DFT results

[DFT (LDA)] Mg₅ZnS₂Se₃Te [Pm] (remark: doubtful: it includes the strain energy of another functional's geometry): formation energy referenced to the Pm phases of Zn₆S₂Se₃Te and Mg₆S₂Se₃Te = 17.79 meV atom⁻¹